Simulation summary

monoclinic HfO2 in P21/c, Sn on Hf's site next to Zr on Hf's site, charge -1, spin 1/2, about C1 symmetry, nucleus: Hf with 7 O at 2.06 to 2.23 Å, 4.0 Å from the atom with the most spin by PBEsol on HSE06 geometries (remark: this charge is never the stable one) → net spin on the atom (in its Voronoi cell) 0.009 electrons
hafnium zirconium oxide (HfZrO4) in Pc, No. 7, Rh on the Hf site, polar orthorhombic phase, Hf and Zr in alternate (001) planes, charge +1, spin 1, about C1 symmetry, nucleus: Rh with 6 O at 1.80 to 2.07 Å, part of the defect and with the most spin by r²SCAN on HSE06 geometries → net spin on the atom (in its Voronoi cell) 1.055 electrons
β-Si3N4, Hg on the Si site, charge +1, spin 3/2, about C1 symmetry, nucleus: Hg with 4 N at 2.04 to 2.15 Å, part of the defect, 2.13 Å from the atom with the most spin by PBEsol on HSE06 geometries (remark: the ground state is unsure) → net spin on the atom (in its Voronoi cell) 0.184 electrons
4H-SiC, Ir in an interstitial position, 4H polytype, charge 0, spin 1/2, about C1 symmetry, nucleus: Si with 4 C at 1.77 to 1.89 Å, 1.77 Å from the atom with the most spin by PBEsol on HSE06 geometries → net spin on the atom (in its Voronoi cell) 0.030 electrons
hexagonal La2O3 in P-3m1, No. 164, Zr on the La site next to Y on the La site, charge 0, spin 1/2, about Cs symmetry, nucleus: Y with 6 O at 2.25 to 2.41 Å, part of the defect, 3.95 Å from the atom with the most spin by HSE06 (remark: this charge is never the stable one) → net spin on the atom (in its Voronoi cell) 0.004 electrons, net s spin on the atom (in its PAW sphere) 0.001 electrons, net p spin on the atom (in its PAW sphere) 0.002 electrons, net d spin on the atom (in its PAW sphere) 0.004 electrons, net f spin on the atom (in its PAW sphere) 0.001 electrons
zinc-blende GaP in F-43m, Mg on Ga's site next to Mg on Ga's site, charge -1, spin 1/2, about C2v symmetry, nucleus: Ga with 4 P at 2.35 to 2.37 Å, 5.97 Å from the atom with the most spin, mean of 2 alike by PBEsol on HSE06 geometries (remark: probably depends on the cell's size) → net spin on the atom (in its Voronoi cell) 0.009 electrons
α-Ge, H in an interstitial position, at the measured lattice, charge 0, spin 1/2, about D3d symmetry, nucleus: Ge with 4 Ge at 2.45 Å, 4.02 Å from the atom with the most spin, mean of 12 alike by r²SCAN on HSE06 geometries (remark: this charge is never the stable one; probably depends on the cell's size) → net spin on the atom (in its Voronoi cell) 0.003 electrons
cubic Y2O3 in Ia-3, No. 206, N on the O site next to F on the O site, charge +1, spin 1/2, about C1 symmetry, nucleus: Y with 4 O at 2.16 to 2.30 Å, 1 N at 2.31 Å and 1 F at 2.53 Å, 2.31 Å from the atom with the most spin by DD-PBE0 on HSE06 geometries → net spin on the atom (in its Voronoi cell) -0.004 electrons
cubic diamond (C), vacancy next to substitutional Sn, charge 0, spin 1, about D3d symmetry, nucleus: C with 4 C at 1.52 to 1.55 Å, 2.4 Å from the atom with the most spin, mean of 12 alike by r²SCAN on HSE06 geometries → net spin on the atom (in its Voronoi cell) 0.017 electrons
rutile SnO2 in P42/mnm, Os on Sn's site, charge +1, spin 3/2, about D2h symmetry, nucleus: Os with 6 O at 1.96 to 1.98 Å, part of the defect and with the most spin by PBEsol on HSE06 geometries → net spin on the atom (in its Voronoi cell) 1.877 electrons
HfSiO4 in I4_1/amd, No. 141, Ti on the Hf site next to P on the Si site, charge 0, spin 1/2, about C2v symmetry, nucleus: Hf with 8 O at 2.11 to 2.27 Å, 3.71 Å from the atom with the most spin, mean of 2 alike by r²SCAN on HSE06 geometries → net spin on the atom (in its Voronoi cell) 0.005 electrons
Si2N2O in Cmc21, B on Si's site next to F on O's site, charge -1, spin 1/2, about C1 symmetry, nucleus: Si with 1 F at 1.69 Å and 3 N at 1.79 to 1.91 Å, with the most spin by HSE06 (remark: this charge is never the stable one) → net spin on the atom (in its Voronoi cell) 0.548 electrons, net s spin on the atom (in its PAW sphere) 0.108 electrons, net p spin on the atom (in its PAW sphere) 0.124 electrons, net d spin on the atom (in its PAW sphere) 0.020 electrons
monoclinic ZrO2 in P21/c, Nb on Zr's site next to Si on Zr's site, charge 0, spin 1/2, about C1 symmetry, nucleus: Nb with 7 O at 2.00 to 2.51 Å, part of the defect and with the most spin by r²SCAN on HSE06 geometries → net spin on the atom (in its Voronoi cell) 0.711 electrons
c-BN, Mn on the B site, charge +2, spin 1, about Td symmetry, nucleus: Mn with 4 N at 1.73 Å, part of the defect and with the most spin by r²SCAN on HSE06 geometries → net spin on the atom (in its Voronoi cell) 2.022 electrons
zircon-type ZrSiO4, H in an interstitial position next to Y on the Zr site, charge -1, spin 1/2, about C1 symmetry, nucleus: Si with 4 O at 1.59 to 1.68 Å, 3.9 Å from the atom with the most spin by DD-PBE0 on HSE06 geometries (remark: this charge is never the stable one) → net spin on the atom (in its Voronoi cell) 0.002 electrons
diamond cubic Si in Fd-3m, S on Si's site next to interstitial Ni, charge +1, spin 1/2, about C1 symmetry, nucleus: Si with 4 Si at 2.35 to 2.36 Å, 4.64 Å from the atom with the most spin by DD-PBE0 on HSE06 geometries → net spin on the atom (in its Voronoi cell) 0.024 electrons
alpha-quartz SiO2 in P3221, Ge on Si's site next to Zr on Si's site, charge -1, spin 1/2, about C1 symmetry, nucleus: Si with 4 O at 1.59 to 1.64 Å, 3.08 Å from the atom with the most spin by HSE06 (remark: a lower, rearranged state exists) → net spin on the atom (in its Voronoi cell) 0.009 electrons, net s spin on the atom (in its PAW sphere) 0.002 electrons, net p spin on the atom (in its PAW sphere) 0.004 electrons, net d spin on the atom (in its PAW sphere) 0.003 electrons
alpha-Al2O3 in R-3c, C on Al's site next to Zr on Al's site, charge +1, spin 1/2, about C3 symmetry, nucleus: C with 3 O at 1.39 Å, part of the defect and with the most spin by r²SCAN on HSE06 geometries (remark: this charge is never the stable one) → net spin on the atom (in its Voronoi cell) 0.681 electrons